| formula | case | method | calculated gap of the thin slab with its surface states (before the step) [eV] | highest occupied level of the slab (before the step, relative to vacuum) [eV] | lowest unoccupied level of the slab (before the step, relative to vacuum) [eV] | calculated gap of the thin slab with its surface states (at the transition state) [eV] | calculated gap of the thin slab with its surface states (after the step, with any gaseous product gone) [eV] | highest occupied level of the slab (after the step, with any gaseous product gone, relative to vacuum) [eV] |
|---|---|---|---|---|---|---|---|---|
| α-cristobalite SiO2(101) with 4.9 single silanols per nm² | reaction Si-O-H* + LaCp3 → Si-O-La(C5H5)2* + CpH (next cycle's ligand exchange; following O-H* + SiCl4 → O-SiCl3* + HCl and then O-SiCl3* + H2O → O-SiCl2(OH)* + HCl and then O-SiCl2(OH)* + H2O → O-SiCl(OH)2* + HCl and then O-SiCl(OH)2* + H2O → O-Si(OH)3* + HCl; the grafted Si is bonded to one O of the surface), 1.63 nm² cell | HSE06-D3(BJ)//r²SCAN+rVV10 | 7.65 | -8.90 | -1.25 | 3.91 | 4.38 | -5.89 |